Simulation summary

We ran r²SCAN on a pair made of a gallium-site vacancy and a nitrogen-site vacancy in wurtzite GaN (total magnetic moment 2 μB for q = +2 and 1 μB for q = +1) (remark: from an extrapolated curve; such barriers missed their lab check, and real ones can be far lower) and found that its classical barrier for electron capture at charge state +2 (configuration-coordinate diagram) is 2.38 eV.